rev-vdW-DF2 run on solid-state BiBr₃, P21/c molecular crystal with 4 formula units in the primitive unit cell (remark: the crystal's bond lengths may be wrong, to judge by measurements) finished: Bi-Br bond length (avg.) = 2.852 Å, closest approach of bromine atoms in different molecules = 3.48 Å, shortest Bi···Br contact between neighbouring molecules = 2.97 Å